Simulation summary

crystal	system	theory	remark	¹¹⁵In nuclear quadrupole coupling constant (C_Q) [MHz]	electric field gradient asymmetry parameter
a-InGaZnO4	In atom (neighbours O at 2.04, 2.08, 2.11, 2.14 and 2.19 Å; nearest metal Ga at 2.93 Å; 3.88 Å from the defect) at an O vacancy (charge +2; the missing O was bonded to 1 In and 2 Ga; nearest metals In at 2.1 Å, Ga at 2.6 Å, Ga at 2.7 Å, Ga at 2.8 Å and Zn at 3.0 Å)	DFT-r2SCAN	such values missed their lab check, which had only other elements; a learned potential made the glass; includes a lasting rearrangement of the glass	318	0.27